r2SCAN shifted to the HSE06 gap gives InPtAgO4 (Imma, no. 74) a theoretical onset above band gap of 0.73 eV, an onset of direct absorption at 10 per μm of 3.11 eV, a direct absorption at 589 nm of 0.00 per μm and an efficiency of an ideal solar cell 0.5 μm thick by direct absorption of 7.0 %.
r2SCAN shifted to the HSE06 gap predicts that PdAcKO3 (C2/m, no. 12) has a theoretical onset above band gap of 1.16 eV, an onset of direct absorption at 10 per μm of 3.38 eV, a direct absorption at 589 nm of 0.00 per μm and an efficiency of an ideal solar cell 0.5 μm thick by direct absorption of 3.1 %.